Calculations on V₆NiSb in Pm3̄ with r²SCAN yield a bulk modulus of 188 GPa.
With HSE, we obtain for Mg₅GeSb₂ in R3̄m a computed least direct gap of 1.62 eV.
Calculations on K₂NiPdF₆ in R32 with r2SCAN+U yield a net moment of 0.00 μB per atom.
Calculations on Th3HfSb5 in P63/mcm with r2SCAN+rVV10 yield a volume of 27.0 Å³ per atom.